Calculated properties

Formula, Space group, Case, Theory, Remark, net spin magnetization integrated over the cell [μ_B], Maximum site-projected spin moment [μ_B]
ordered Sc0.75In0.25N, No. 166, "carbon dopant on a nitrogen site (C_N) (next to 3 In and 3 Sc), 1 of 16 replaced", AM05, doubtful, 0.151, 0.031
LaAlO3, Imma, "Ca substituting for La, 25% Ca", LDA, doubtful, 0.000, 0.000
Sr3Sc2Cu2O5S2, No. 139, "neutral copper vacancy (V_Cu), 28 atoms per supercell", RPBE, "doubtful: the moment doesn't fit the electron count, so bands are partly filled on this k-mesh", 0.705, 0.107
ZrS2, -, "neutral zirconium vacancy (V_Zr) in a sheet, 36 atoms per supercell", PBE, "doubtful: the moment doesn't fit the electron count, so bands are partly filled on this k-mesh", 3, 0.452